Computed values

When ScTaW2C4 (space group P63mc) is calculated with r²SCAN, the density is 12.19 g/cm³, the energy above competing phases is 47 meV/atom, the cohesive energy is 7.75 eV/atom and the states at Fermi level is 0.17 per eV per atom.
We ran r²SCAN on a (1 1 0)-oriented surface of BaPdSe2 (space group Cmcm) and found that its ionization potential is 3.67 eV.